Simulation summary

Crystal, Space group, Theory, Result, measured
Mo2NH, #166, linear response in PBEsol, electron-phonon coupling λ 0.72, -
dicalcium nitride (Ca2N), #166, PBEsol, energy of formation -0.84 eV per atom, -
MoO3·H2O, Ama2, r²SCAN+rVV10, density 3.56 g/cm³; energy above competing phases 20 meV/atom; cohesive energy 4.79 eV/atom, H2MoO4 (phase not stated): density 3.112 g/cm³
LiAgIn2, F-43m, r2SCAN, energy of formation -0.15 eV per atom, -
BaPdBi2, #129, r2SCAN, density 8.56 g/cm³; energy above competing phases 86 meV/atom; cohesive energy 3.34 eV/atom; states at Fermi level 0.65 per eV per atom, -
Rb4Cd5O7, #15, r2SCAN, energy of formation -1.25 eV per atom, -
Li2BaSrBi2, P-3m1, HSE06, theoretical band gap 0.97 eV, -
Li2LaSn, #225, PBE, net moment 0.00 μB per atom, -